PBEsol predicts that monoclinic ordered Sc2Te0.5Se0.5 (space group P21/m) has a density of states within about 0.4 eV of the Fermi level of 1.004 states/eV per atom. r2SCAN+SOC predicts that a Sn-for-Ti substitution (SnTi) in trigonal TiPdTe4 (space group P-3m1) (substituted fraction x = 1/4) has a density of states within about 0.4 eV of the Fermi level of 0.391 states/eV per atom. r2SCAN gives hexagonal SrZn2 (space group P6/mmm) a density of states within about 0.4 eV of the Fermi level of 0.667 states/eV per atom. LDA gives orthorhombic La2Pd4AuSb3 (space group C222) a density of states within about 0.4 eV of the Fermi level of 0.469 states/eV per atom. r2SCAN gives CaBe2Ge2-type YIr2Si2 a density of states within about 0.4 eV of the Fermi level of 0.441 states/eV per atom. PBEsol gives a neutral Se-site vacancy (VSe) (next to 1 Ta and 2 Zr) in a sheet of HfZrTa2Se8 (simulation box of 36 atoms) a density of states within about 0.4 eV of the Fermi level of 0.321 states/eV per atom. r2SCAN+SOC predicts that hexagonal Zr5Pb3Te (space group P63/mcm) has a density of states within about 0.4 eV of the Fermi level of 0.471 states/eV per atom. revTPSS gives a neutral H interstitial in Mg14YSn (space group P-6m2) (32-atom cell) a density of states within about 0.4 eV of the Fermi level of 0.484 states/eV per atom. AM05 predicts that a neutral Zr-site vacancy (VZr) (13-fold site) in trigonal Zr6RhAs2 (space group P31m) (simulation box of 27 atoms) has a density of states within about 0.4 eV of the Fermi level of 0.875 states/eV per atom. r2SCAN predicts that a neutral Ni vacancy in LaZrNi2Ge2 (space group P-3m1) (24-atom cell) has a density of states within about 0.4 eV of the Fermi level of 0.515 states/eV per atom. GFN1-xTB (tight binding) gives neutral interstitial H (H_i) in monoclinic Si8CGe7 (space group Cm) (simulation box of 32 atoms) a density of states within about 0.4 eV of the Fermi level of 0.148 states/eV per atom. HSE06 gives C substituting for O in IrO2 (space group P42/mnm) (12.5% C) a density of states within about 0.4 eV of the Fermi level of 0.262 states/eV per atom. r2SCAN gives a neutral Pd-on-Ni antisite (4-fold site) in La2PdNi3As4 (space group P-4m2) (30-atom cell) a density of states within about 0.4 eV of the Fermi level of 0.443 states/eV per atom. HSE06 predicts that a neutral In vacancy (site 2 of 2) in Au12CuIn3 (space group P4/mmm) (32-atom cell) has a density of states within about 0.4 eV of the Fermi level of 0.249 states/eV per atom. HSE06 predicts that monoclinic BaMg11Zn (space group C2/m) has a density of states within about 0.4 eV of the Fermi level of 0.390 states/eV per atom. PBEsol gives NiAs-type AlP (space group P63/mmc) a density of states within about 0.4 eV of the Fermi level of 0.197 states/eV per atom. HISS predicts that Cu substituting for Ga in Ba2GaAl (space group R3m) (1 in 7) has a density of states within about 0.4 eV of the Fermi level of 0.658 states/eV per atom. HSE06 gives neutral antisite Sr on the Au sublattice (SrAu) in tetragonal Sr2Pt3AuAs4 (space group P-4m2) (simulation box of 40 atoms) a density of states within about 0.4 eV of the Fermi level of 0.280 states/eV per atom. LDA predicts that trigonal V3MnGa2C2 (space group P3m1) has a density of states within about 0.4 eV of the Fermi level of 0.692 states/eV per atom, a spin polarisation near the Fermi level of 11.03 % and a largest spin moment on one atom of 1.248 μB. HSE06 gives a neutral Sc-on-Sb antisite in SrScSb (space group P4/nmm) (24-atom cell) a density of states within about 0.4 eV of the Fermi level of 0.783 states/eV per atom. r2SCAN gives MoPt2-type WPt2 a density of states within about 0.4 eV of the Fermi level of 0.493 states/eV per atom. r2SCAN+D3(BJ) predicts that a Sb-for-Te substitution (SbTe) (next to 2 Ti and 1 Zr) in monoclinic ZrTiSe3Te (space group Pm) (substituted fraction x = 1/4) has a density of states within about 0.4 eV of the Fermi level of 0.308 states/eV per atom. r2SCAN gives a neutral Sr vacancy in SrAu6Ga2 (space group C2/m) (36-atom cell) a density of states within about 0.4 eV of the Fermi level of 0.325 states/eV per atom. r2SCAN+SOC predicts that YRu2CP (space group C2/c) has a density of states within about 0.4 eV of the Fermi level of 0.345 states/eV per atom. WC gives a neutral Au-site vacancy (VAu) (site 2 of 3) in monoclinic PtAu3 (space group C2/m) (simulation box of 32 atoms) a density of states within about 0.4 eV of the Fermi level of 0.379 states/eV per atom. LDA predicts that a neutral F-site vacancy (VF) (6-fold site) in tetragonal Cs2ZnF5 (space group P4/mmm) (simulation box of 32 atoms) has a density of states within about 0.4 eV of the Fermi level of 0.488 states/eV per atom. vdW-DF-cx gives Zr substituting for Hf in Hf2CoAl8 (space group P4/mmm) (1 in 8) a density of states within about 0.4 eV of the Fermi level of 0.380 states/eV per atom. PBEsol predicts that a Ti-for-Nb substitution (TiNb) (next to 8 Nb) in tetragonal Nb3Ru (space group P4/mmm) (substituted fraction x = 1/24) has a density of states within about 0.4 eV of the Fermi level of 0.653 states/eV per atom. PBEsol predicts that a Sn-for-Ga substitution (SnGa) (next to 8 Ga and 4 La) in tetragonal LaScGa6 (space group P4/mmm) (substituted fraction x = 1/24) has a density of states within about 0.4 eV of the Fermi level of 0.430 states/eV per atom. rVV10 predicts that As substituting for Te (site 2 of 3) in Zr2Ti2Se5Te3 (space group P1) (1 in 9) has a density of states within about 0.4 eV of the Fermi level of 0.351 states/eV per atom. HSE06 gives IrIn6 (space group P4/mmm) a density of states within about 0.4 eV of the Fermi level of 0.390 states/eV per atom. HSE06 predicts that monoclinic Ta6WMo5 (space group C2/m) has a density of states within about 0.4 eV of the Fermi level of 0.640 states/eV per atom.